Relaxed structures from a DFT study of aniline adsorbed on hydroxylated monoclinic ZrO2(-111), with 2.3 terminal OH, 2.3 bridging OH and 2.3 H2O per nm²

They can include metastable forms and reference structures, such as a clean host or a free molecule. Learned potentials proposed many of the starting structures, and made any amorphous part.

A slab (C6H31NO84Zr36), relaxed in r2SCAN+rVV10 with the first 54 atoms held:
158
Lattice="11.9703 0 0 -4.9808 11.1149 0 0 0 32" pbc="T T F"
H 5.86 0.413 5.001
H 0.212 4.119 5
H 6.529 7.819 5
H 2.756 1.686 5.136
H 9.077 5.382 5.142
H 3.428 9.094 5.138
O 3.111 2.58 5.241
H 2.304 3.185 5.204
O -2.541 6.278 5.242
H 8.622 6.88 5.203
O 3.781 9.988 5.242
H 2.974 10.592 5.203
O 6.649 0.411 5.551
O 0.999 4.117 5.552
O 7.317 7.815 5.551
H 7.423 2.475 5.791
H 1.771 6.178 5.792
H -3.879 9.885 5.791
O 7.936 3.178 6.227
O 2.284 6.881 6.227
O -3.366 10.587 6.227
O 10.723 0.509 6.805
O 5.073 4.215 6.805
O -0.578 7.92 6.805
O 4.259 0.51 6.94
O -1.391 4.214 6.941
O 4.928 7.92 6.941
Zr 9.599 2.321 7.351
Zr 3.822 2.596 7.441
Zr 3.949 6.026 7.35
Zr -1.828 6.301 7.441
Zr -1.702 9.731 7.35
Zr 4.492 10.006 7.441
O 8.315 0.715 7.514
O 2.665 4.42 7.515
O -2.986 8.125 7.513
Zr 6.312 0.16 7.612
O 1.773 2 7.566
Zr 0.662 3.865 7.612
O 8.094 5.705 7.568
Zr 6.982 7.569 7.612
O 2.442 9.41 7.565
Zr 0.514 0.441 7.912
Zr 6.833 4.146 7.912
Zr 1.183 7.851 7.912
O 5.869 2.146 8.228
O 0.219 5.851 8.228
O 6.539 9.556 8.228
O -0.573 2.288 8.497
O 5.747 5.994 8.497
O 0.096 9.698 8.497
O 8.567 3.174 8.825
O 2.917 6.88 8.825
O -2.733 10.584 8.825
O 3.768 2.889 9.494
O -1.879 6.594 9.492
O 4.438 10.29 9.493
O 6.671 0.194 9.877
O 1.024 3.902 9.881
O 7.34 7.61 9.883
O 0.222 0.331 10.046
O 0.891 7.742 10.047
O 6.538 4.04 10.05
Zr 5.515 2.044 10.399
Zr -0.132 5.747 10.401
Zr 6.188 9.448 10.396
O 4.249 0.457 10.666
Zr -0.257 2.341 10.658
O -1.397 4.161 10.67
Zr 6.059 6.052 10.692
O 4.92 7.866 10.676
Zr 0.411 9.75 10.656
O 9.732 1.731 10.821
Zr 8.588 3.554 10.839
O 4.083 5.438 10.837
O -1.57 9.147 10.828
Zr -2.712 10.966 10.844
Zr 2.943 7.257 10.852
Zr 8.467 0.15 11.066
Zr 2.82 3.851 11.077
Zr -2.83 7.558 11.072
O 1.788 1.855 11.45
O 8.114 5.563 11.436
O 2.454 9.261 11.449
O 7.306 1.999 11.602
O 1.665 5.705 11.615
O -3.995 9.407 11.62
O 4.571 3.008 11.985
O -1.073 6.726 11.975
O 5.249 10.423 11.979
O -0.265 2.653 12.69
O 6.056 6.368 12.728
O 0.402 10.081 12.689
O 8.909 3.585 12.992
O 3.268 7.311 13.036
O -2.399 11.011 13.002
O 8.108 0.051 13.205
O 2.462 3.736 13.232
O -3.179 7.446 13.229
Zr 1.495 1.744 13.595
Zr 7.819 5.436 13.569
Zr 2.156 9.158 13.584
O 5.653 1.455 13.933
Zr 7.663 2.01 13.853
O 0.005 5.159 13.89
Zr 2.02 5.715 13.867
Zr -3.635 9.419 13.856
O 0.252 0.173 13.973
Zr 4.508 3.291 14.029
O 6.57 3.868 13.963
Zr -1.137 6.99 14.022
O 0.919 7.585 13.979
O 6.322 8.863 13.982
Zr 5.183 10.718 14.006
Zr -1.272 3.572 14.154
Zr -0.613 10.98 14.159
Zr 5.029 7.284 14.265
O 9.707 1.663 14.57
O 4.065 5.354 14.573
O -1.597 9.082 14.565
O 3.259 1.68 14.698
O -2.374 5.375 14.673
O 3.908 9.161 14.663
O 6.854 6.391 15.246
O 0.404 2.746 15.263
O 1.073 10.166 15.271
H 7.382 7.121 15.615
H 1.576 10.919 15.643
H 0.913 3.485 15.659
O 7.3 1.645 15.915
O 1.597 5.317 15.89
O -3.985 9.121 15.94
O -0.468 6.909 16.235
H 6.763 10.092 16.242
H 6.017 2.632 16.273
O 5.243 3.276 16.256
H 5.665 4.148 16.272
H 0.315 6.267 16.253
O 5.893 10.621 16.266
H 11.133 0.421 16.444
H 8.102 1.649 16.445
H -0.059 7.772 16.385
H 2.34 5.362 16.503
H -3.176 9.148 16.461
N 4.957 7.668 16.723
H 5.16 8.666 16.728
H 5.773 7.158 17.04
H 2.86 9.25 17.087
C 3.822 7.385 17.529
C 2.788 8.314 17.627
H 4.536 5.444 18.127
C 3.732 6.169 18.206
C 1.679 8.024 18.41
H 0.884 8.758 18.489
C 2.614 5.89 18.983
C 1.583 6.814 19.088
H 2.552 4.941 19.502
H 0.71 6.593 19.689

A slab (C6H31NO84Zr36), relaxed in r2SCAN+rVV10 with the first 54 atoms held:
158
Lattice="11.9703 0 0 -4.9808 11.1149 0 0 0 32" pbc="T T F"
H 5.86 0.413 5.001
H 0.212 4.119 5
H 6.529 7.819 5
H 2.756 1.686 5.136
H 9.077 5.382 5.142
H 3.428 9.094 5.138
O 3.111 2.58 5.241
H 2.304 3.185 5.204
O -2.541 6.278 5.242
H 8.622 6.88 5.203
O 3.781 9.988 5.242
H 2.974 10.592 5.203
O 6.649 0.411 5.551
O 0.999 4.117 5.552
O 7.317 7.815 5.551
H 7.423 2.475 5.791
H 1.771 6.178 5.792
H -3.879 9.885 5.791
O 7.936 3.178 6.227
O 2.284 6.881 6.227
O -3.366 10.587 6.227
O 10.723 0.509 6.805
O 5.073 4.215 6.805
O -0.578 7.92 6.805
O 4.259 0.51 6.94
O -1.391 4.214 6.941
O 4.928 7.92 6.941
Zr 9.599 2.321 7.351
Zr 3.822 2.596 7.441
Zr 3.949 6.026 7.35
Zr -1.828 6.301 7.441
Zr -1.702 9.731 7.35
Zr 4.492 10.006 7.441
O 8.315 0.715 7.514
O 2.665 4.42 7.515
O -2.986 8.125 7.513
Zr 6.312 0.16 7.612
O 1.773 2 7.566
Zr 0.662 3.865 7.612
O 8.094 5.705 7.568
Zr 6.982 7.569 7.612
O 2.442 9.41 7.565
Zr 0.514 0.441 7.912
Zr 6.833 4.146 7.912
Zr 1.183 7.851 7.912
O 5.869 2.146 8.228
O 0.219 5.851 8.228
O 6.539 9.556 8.228
O -0.573 2.288 8.497
O 5.747 5.994 8.497
O 0.096 9.698 8.497
O 8.567 3.174 8.825
O 2.917 6.88 8.825
O -2.733 10.584 8.825
O 3.768 2.889 9.494
O -1.879 6.594 9.492
O 4.438 10.29 9.493
O 6.671 0.195 9.877
O 1.024 3.902 9.881
O 7.34 7.61 9.884
O 0.222 0.331 10.046
O 0.891 7.742 10.047
O 6.538 4.04 10.05
Zr 5.515 2.044 10.399
Zr -0.132 5.747 10.401
Zr 6.188 9.448 10.396
O 4.249 0.457 10.666
Zr -0.257 2.341 10.658
O -1.398 4.161 10.67
Zr 6.059 6.052 10.692
O 4.92 7.866 10.677
Zr 0.411 9.75 10.656
O 9.732 1.731 10.821
Zr 8.587 3.554 10.839
O 4.083 5.438 10.837
O -1.57 9.147 10.828
Zr -2.712 10.966 10.844
Zr 2.943 7.257 10.852
Zr 8.467 0.15 11.066
Zr 2.819 3.851 11.077
Zr -2.83 7.558 11.072
O 1.788 1.855 11.45
O 8.114 5.563 11.436
O 2.454 9.261 11.449
O 7.306 1.999 11.602
O 1.665 5.705 11.615
O -3.995 9.407 11.62
O 4.571 3.009 11.985
O -1.073 6.726 11.975
O 5.249 10.423 11.979
O -0.265 2.653 12.69
O 6.056 6.368 12.728
O 0.401 10.082 12.689
O 8.909 3.585 12.992
O 3.268 7.311 13.036
O -2.399 11.011 13.002
O 8.108 0.051 13.205
O 2.462 3.736 13.232
O -3.179 7.446 13.229
Zr 1.495 1.745 13.595
Zr 7.819 5.437 13.569
Zr 2.156 9.158 13.584
O 5.653 1.456 13.933
Zr 7.662 2.01 13.853
O 0.005 5.159 13.89
Zr 2.019 5.715 13.866
Zr -3.635 9.42 13.855
O 0.251 0.173 13.973
Zr 4.508 3.291 14.029
O 6.57 3.868 13.964
Zr -1.137 6.991 14.022
O 0.919 7.586 13.979
O 6.323 8.863 13.983
Zr 5.183 10.718 14.007
Zr -1.272 3.572 14.154
Zr -0.613 10.98 14.159
Zr 5.028 7.284 14.264
O 9.707 1.663 14.571
O 4.064 5.354 14.573
O -1.597 9.082 14.565
O 3.259 1.68 14.698
O -2.375 5.375 14.673
O 3.909 9.16 14.662
O 6.853 6.391 15.247
O 0.404 2.746 15.263
O 1.072 10.167 15.27
H 7.381 7.122 15.617
H 1.575 10.921 15.642
H 0.913 3.484 15.66
O 7.299 1.644 15.915
O 1.596 5.319 15.89
O -3.984 9.123 15.94
O -0.469 6.908 16.235
H 6.764 10.093 16.242
H 6.015 2.632 16.274
O 5.243 3.277 16.257
H 5.665 4.148 16.273
H 0.314 6.267 16.253
O 5.894 10.621 16.265
H 11.133 0.421 16.444
H 8.101 1.648 16.446
H -0.061 7.771 16.391
H 2.339 5.369 16.503
H -3.176 9.148 16.461
N 4.955 7.656 16.725
H 5.193 8.646 16.733
H 5.753 7.117 17.04
H 2.902 9.296 17.064
C 3.809 7.41 17.527
C 2.8 8.368 17.611
H 4.467 5.457 18.147
C 3.683 6.204 18.215
C 1.678 8.115 18.387
H 0.902 8.871 18.453
C 2.552 5.962 18.986
C 1.545 6.914 19.075
H 2.461 5.02 19.514
H 0.662 6.721 19.671

A slab (C6H31NO84Zr36), relaxed in r2SCAN+rVV10 with the first 54 atoms held:
158
Lattice="11.9703 0 0 -4.9808 11.1149 0 0 0 32" pbc="T T F"
H 5.86 0.413 5.001
H 0.212 4.119 5
H 6.529 7.819 5
H 2.756 1.686 5.136
H 9.077 5.382 5.142
H 3.428 9.094 5.138
O 3.111 2.58 5.241
H 2.304 3.185 5.204
O -2.541 6.278 5.242
H 8.622 6.88 5.203
O 3.781 9.988 5.242
H 2.974 10.592 5.203
O 6.649 0.411 5.551
O 0.999 4.117 5.552
O 7.317 7.815 5.551
H 7.423 2.475 5.791
H 1.771 6.178 5.792
H -3.879 9.885 5.791
O 7.936 3.178 6.227
O 2.284 6.881 6.227
O -3.366 10.587 6.227
O 10.723 0.509 6.805
O 5.073 4.215 6.805
O -0.578 7.92 6.805
O 4.259 0.51 6.94
O -1.391 4.214 6.941
O 4.928 7.92 6.941
Zr 9.599 2.321 7.351
Zr 3.822 2.596 7.441
Zr 3.949 6.026 7.35
Zr -1.828 6.301 7.441
Zr -1.702 9.731 7.35
Zr 4.492 10.006 7.441
O 8.315 0.715 7.514
O 2.665 4.42 7.515
O -2.986 8.125 7.513
Zr 6.312 0.16 7.612
O 1.773 2 7.566
Zr 0.662 3.865 7.612
O 8.094 5.705 7.568
Zr 6.982 7.569 7.612
O 2.442 9.41 7.565
Zr 0.514 0.441 7.912
Zr 6.833 4.146 7.912
Zr 1.183 7.851 7.912
O 5.869 2.146 8.228
O 0.219 5.851 8.228
O 6.539 9.556 8.228
O -0.573 2.288 8.497
O 5.747 5.994 8.497
O 0.096 9.698 8.497
O 8.567 3.174 8.825
O 2.917 6.88 8.825
O -2.733 10.584 8.825
O 3.776 2.899 9.493
O -1.879 6.593 9.49
O 4.441 10.31 9.493
O 6.677 0.201 9.879
O 1.024 3.899 9.884
O 7.343 7.612 9.874
O 0.221 0.338 10.049
O 6.538 4.038 10.048
O 0.89 7.743 10.047
Zr 5.521 2.042 10.399
Zr -0.133 5.744 10.396
Zr 6.187 9.454 10.393
O 4.247 0.454 10.638
O 4.913 7.868 10.64
Zr -0.257 2.346 10.685
O -1.397 4.16 10.674
Zr 6.061 6.05 10.659
Zr 0.411 9.758 10.653
O 9.734 1.737 10.842
Zr 8.591 3.556 10.85
Zr 2.94 7.257 10.842
O -1.562 9.147 10.842
Zr -2.713 10.969 10.845
O 4.089 5.431 10.854
Zr 8.468 0.156 11.079
Zr 2.821 3.84 11.078
Zr -2.834 7.568 11.064
O 1.792 1.856 11.449
O 8.106 5.566 11.434
O 2.457 9.267 11.438
O 7.314 2.006 11.613
O 1.657 5.696 11.614
O -3.997 9.416 11.61
O 4.556 2.951 11.995
O -1.078 6.712 11.971
O 5.246 10.416 11.983
O -0.254 2.647 12.726
O 6.07 6.447 12.68
O 0.434 10.152 12.684
O 8.94 3.626 13.032
O 3.26 7.307 12.993
O -2.39 11.013 13.007
O 8.104 0.055 13.234
O 2.474 3.747 13.238
O -3.178 7.468 13.201
Zr 1.507 1.739 13.598
Zr 7.811 5.471 13.566
Zr 2.172 9.158 13.565
O 6.541 3.912 13.808
Zr 2.016 5.723 13.845
Zr 7.693 2.042 13.873
O 0.917 7.587 13.912
Zr -3.629 9.421 13.885
Zr 4.527 3.309 14.036
O -0.003 5.166 13.961
Zr -1.135 7.022 13.999
O 6.34 8.873 13.985
Zr 5.198 10.717 14.014
O 0.269 0.163 14.063
O 5.714 1.475 14.086
Zr -1.267 3.573 14.239
Zr 5.041 7.29 14.173
Zr -0.596 10.995 14.167
O 9.742 1.632 14.528
O -1.552 9.092 14.542
O 4.056 5.395 14.554
O 3.922 9.113 14.636
O 3.287 1.684 14.687
O -2.416 5.471 14.694
O 0.521 2.739 15.254
O 6.732 6.409 15.256
O 1.048 10.063 15.279
H 1.042 3.476 15.622
H 7.277 7.135 15.63
H 1.6 10.659 15.801
O 1.658 5.429 15.928
O -3.877 8.907 15.908
O 7.489 2.216 15.956
O 5.264 3.487 16.216
H 5.515 4.423 16.242
H 0.418 6.41 16.239
O -0.409 6.997 16.241
H 6.148 2.985 16.254
H -0.067 7.899 16.326
H 8.3 2.416 16.434
H -1.934 4.833 16.447
H -3.028 8.856 16.358
H 6.694 10.126 16.41
N 5.759 10.554 16.433
H 2.464 5.492 16.452
O -1.631 3.91 16.556
H 10.791 0.415 16.705
H -0.798 3.927 17.042
H 6.082 8.042 17.153
C 4.844 9.789 17.189
H 8.396 0.266 17.419
C 5.109 8.437 17.419
C 3.627 10.331 17.599
C 4.139 7.627 17.998
H 4.36 6.579 18.173
C 2.669 9.514 18.186
C 2.908 8.156 18.372
H 1.721 9.943 18.491
H 2.153 7.524 18.823

A slab (C6H31NO84Zr36), relaxed in r2SCAN+rVV10 with the first 54 atoms held:
158
Lattice="11.9703 0 0 -4.9808 11.1149 0 0 0 32" pbc="T T F"
H 5.86 0.413 5.001
H 0.212 4.119 5
H 6.529 7.819 5
H 2.756 1.686 5.136
H 9.077 5.382 5.142
H 3.428 9.094 5.138
O 3.111 2.58 5.241
H 2.304 3.185 5.204
O -2.541 6.278 5.242
H 8.622 6.88 5.203
O 3.781 9.988 5.242
H 2.974 10.592 5.203
O 6.649 0.411 5.551
O 0.999 4.117 5.552
O 7.317 7.815 5.551
H 7.423 2.475 5.791
H 1.771 6.178 5.792
H -3.879 9.885 5.791
O 7.936 3.178 6.227
O 2.284 6.881 6.227
O -3.366 10.587 6.227
O 10.723 0.509 6.805
O 5.073 4.215 6.805
O -0.578 7.92 6.805
O 4.259 0.51 6.94
O -1.391 4.214 6.941
O 4.928 7.92 6.941
Zr 9.599 2.321 7.351
Zr 3.822 2.596 7.441
Zr 3.949 6.026 7.35
Zr -1.828 6.301 7.441
Zr -1.702 9.731 7.35
Zr 4.492 10.006 7.441
O 8.315 0.715 7.514
O 2.665 4.42 7.515
O -2.986 8.125 7.513
Zr 6.312 0.16 7.612
O 1.773 2 7.566
Zr 0.662 3.865 7.612
O 8.094 5.705 7.568
Zr 6.982 7.569 7.612
O 2.442 9.41 7.565
Zr 0.514 0.441 7.912
Zr 6.833 4.146 7.912
Zr 1.183 7.851 7.912
O 5.869 2.146 8.228
O 0.219 5.851 8.228
O 6.539 9.556 8.228
O -0.573 2.288 8.497
O 5.747 5.994 8.497
O 0.096 9.698 8.497
O 8.567 3.174 8.825
O 2.917 6.88 8.825
O -2.733 10.584 8.825
O 3.773 2.889 9.492
O -1.881 6.588 9.491
O 4.438 10.302 9.495
O 6.675 0.198 9.882
O 1.02 3.906 9.882
O 7.34 7.605 9.877
O 0.218 0.336 10.05
O 6.541 4.036 10.047
O 0.891 7.741 10.047
Zr 5.52 2.042 10.4
Zr -0.133 5.744 10.396
Zr 6.183 9.455 10.401
O 4.253 0.457 10.666
Zr -0.26 2.348 10.688
O -1.4 4.162 10.672
Zr 6.06 6.045 10.656
O 4.918 7.866 10.664
Zr 0.413 9.753 10.657
O 9.734 1.733 10.839
O 4.08 5.439 10.828
Zr 2.938 7.259 10.844
O -1.567 9.143 10.823
Zr -2.714 10.965 10.838
Zr 8.594 3.552 10.853
Zr 8.472 0.146 11.081
Zr 2.819 3.852 11.071
Zr -2.835 7.564 11.064
O 1.794 1.859 11.433
O 8.104 5.557 11.447
O 2.458 9.264 11.449
O 7.315 2.001 11.618
O 1.653 5.7 11.621
O -3.995 9.411 11.601
O 4.576 3.014 11.979
O -1.075 6.72 11.976
O 5.238 10.413 11.988
O -0.264 2.664 12.724
O 6.051 6.379 12.691
O 0.411 10.079 12.688
O 8.925 3.61 13.039
O 3.251 7.298 12.999
O -2.391 11 12.992
O 8.115 0.035 13.238
O 2.472 3.743 13.227
O -3.195 7.464 13.204
Zr 1.499 1.731 13.567
Zr 7.808 5.455 13.579
Zr 2.168 9.152 13.588
O 5.663 1.459 13.917
Zr 7.677 2.015 13.868
Zr 2.01 5.714 13.859
O 6.325 8.861 13.945
Zr -3.641 9.425 13.858
O 0.246 0.161 13.957
Zr 4.513 3.287 14.022
O 6.569 3.884 13.967
O -0.005 5.167 13.975
Zr -1.145 7.019 14.002
O 0.92 7.584 13.964
Zr 5.184 10.704 14.041
Zr 5.035 7.274 14.162
Zr -0.603 10.986 14.152
Zr -1.274 3.576 14.267
O 9.716 1.653 14.584
O 4.043 5.378 14.575
O -1.589 9.08 14.558
O 3.278 1.676 14.677
O -2.419 5.464 14.673
O 3.921 9.081 14.684
O 0.541 2.692 15.222
O 6.716 6.436 15.275
O 1.066 10.142 15.269
H 1.075 3.409 15.605
H 7.226 7.169 15.671
H 1.578 10.866 15.68
O 7.276 1.676 15.912
O -3.984 9.084 15.92
O 1.636 5.39 15.95
O 5.211 3.273 16.249
H 6.005 2.647 16.26
H 5.592 4.16 16.32
H 0.406 6.469 16.257
O -0.429 7.03 16.257
H -0.117 7.944 16.326
H 6.673 10.012 16.277
O 5.825 10.554 16.253
H -3.18 9.086 16.448
H 8.041 1.689 16.497
H 2.447 5.407 16.468
H 11.028 0.32 16.585
N -1.263 4.126 16.703
H -1.841 4.962 16.7
H -0.292 4.413 16.813
C 10.301 3.177 17.67
H 0.251 2.227 17.795
H 8.292 3.928 17.754
C -0.775 2.217 18.145
C 8.981 3.174 18.119
C 8.555 2.206 19.02
C 10.76 1.259 19.052
H 11.459 0.515 19.415
H 7.524 2.208 19.353
C 9.439 1.242 19.488
H 9.104 0.486 20.186

A slab (C6H31NO84Zr36), relaxed in r2SCAN+rVV10 with the first 54 atoms held:
158
Lattice="11.9703 0 0 -4.9808 11.1149 0 0 0 32" pbc="T T F"
H 5.86 0.413 5.001
H 0.212 4.119 5
H 6.529 7.819 5
H 2.756 1.686 5.136
H 9.077 5.382 5.142
H 3.428 9.094 5.138
O 3.111 2.58 5.241
H 2.304 3.185 5.204
O -2.541 6.278 5.242
H 8.622 6.88 5.203
O 3.781 9.988 5.242
H 2.974 10.592 5.203
O 6.649 0.411 5.551
O 0.999 4.117 5.552
O 7.317 7.815 5.551
H 7.423 2.475 5.791
H 1.771 6.178 5.792
H -3.879 9.885 5.791
O 7.936 3.178 6.227
O 2.284 6.881 6.227
O -3.366 10.587 6.227
O 10.723 0.509 6.805
O 5.073 4.215 6.805
O -0.578 7.92 6.805
O 4.259 0.51 6.94
O -1.391 4.214 6.941
O 4.928 7.92 6.941
Zr 9.599 2.321 7.351
Zr 3.822 2.596 7.441
Zr 3.949 6.026 7.35
Zr -1.828 6.301 7.441
Zr -1.702 9.731 7.35
Zr 4.492 10.006 7.441
O 8.315 0.715 7.514
O 2.665 4.42 7.515
O -2.986 8.125 7.513
Zr 6.312 0.16 7.612
O 1.773 2 7.566
Zr 0.662 3.865 7.612
O 8.094 5.705 7.568
Zr 6.982 7.569 7.612
O 2.442 9.41 7.565
Zr 0.514 0.441 7.912
Zr 6.833 4.146 7.912
Zr 1.183 7.851 7.912
O 5.869 2.146 8.228
O 0.219 5.851 8.228
O 6.539 9.556 8.228
O -0.573 2.288 8.497
O 5.747 5.994 8.497
O 0.096 9.698 8.497
O 8.567 3.174 8.825
O 2.917 6.88 8.825
O -2.733 10.584 8.825
O 3.77 2.892 9.498
O -1.88 6.591 9.494
O 4.438 10.295 9.493
O 6.672 0.197 9.88
O 1.024 3.902 9.881
O 7.342 7.605 9.88
O 0.222 0.333 10.047
O 6.541 4.04 10.048
O 0.89 7.741 10.047
Zr 5.512 2.045 10.408
Zr -0.131 5.745 10.402
Zr 6.185 9.45 10.397
O 4.249 0.457 10.665
Zr -0.256 2.343 10.658
O -1.4 4.162 10.668
Zr 6.062 6.048 10.669
O 4.92 7.866 10.674
Zr 0.413 9.751 10.658
O 9.732 1.735 10.827
Zr 8.587 3.554 10.845
O 4.085 5.439 10.833
Zr 2.938 7.256 10.848
O -1.568 9.143 10.829
Zr -2.712 10.964 10.844
Zr 8.468 0.151 11.072
Zr 2.825 3.851 11.087
Zr -2.828 7.555 11.074
O 1.788 1.856 11.45
O 2.457 9.263 11.449
O 8.104 5.561 11.453
O 7.308 2 11.613
O 1.662 5.7 11.615
O -3.994 9.402 11.612
O 4.575 3.012 11.995
O -1.076 6.716 11.982
O 5.246 10.427 11.978
O -0.262 2.673 12.689
O 6.054 6.373 12.709
O 0.409 10.087 12.688
O 8.903 3.6 13.003
O 3.26 7.306 13.014
O -2.398 11.002 12.993
O 8.113 0.043 13.221
O 2.464 3.74 13.245
O -3.182 7.445 13.231
Zr 1.497 1.742 13.589
Zr 7.82 5.447 13.592
Zr 2.162 9.159 13.588
Zr -3.636 9.424 13.85
O 5.657 1.458 13.937
Zr 7.662 2.014 13.87
O 0.006 5.165 13.924
Zr 2.019 5.717 13.873
O 6.322 8.87 13.94
O 0.251 0.174 13.969
O 6.575 3.884 14.012
Zr -1.136 6.997 14.03
O 0.918 7.59 13.961
Zr 5.181 10.71 14.015
Zr 4.515 3.296 14.063
Zr -1.274 3.572 14.158
Zr 5.034 7.275 14.185
Zr -0.61 10.981 14.159
O 9.716 1.671 14.56
O 4.074 5.37 14.563
O -1.595 9.083 14.562
O 3.25 1.662 14.675
O -2.384 5.385 14.693
O 3.93 9.117 14.669
O 0.402 2.737 15.268
O 6.808 6.502 15.26
O 1.076 10.151 15.268
H 7.314 7.284 15.572
H 0.916 3.46 15.677
H 1.584 10.897 15.652
O 7.322 1.586 15.912
O 1.635 5.371 15.909
O -4.005 9.059 15.914
O -0.429 6.964 16.246
H 5.919 2.519 16.288
O 5.093 3.072 16.255
H 0.361 6.33 16.262
H -0.031 7.839 16.349
H 6.675 10.065 16.272
O 5.875 10.672 16.255
H 11.221 0.448 16.358
H 8.131 1.566 16.433
H -3.203 9.046 16.446
H 2.388 5.426 16.51
H 5.308 3.924 16.722
H 5.342 7.9 16.873
H 6.401 5.791 17.043
H 3.286 9.203 17.162
C 4.49 7.454 17.381
C 3.345 8.215 17.6
N 5.721 5.359 17.667
C 4.602 6.169 17.923
C 2.308 7.716 18.377
H 6.139 4.967 18.499
H 1.423 8.313 18.556
C 3.55 5.668 18.697
C 2.421 6.443 18.929
H 3.622 4.664 19.101
H 1.614 6.038 19.528
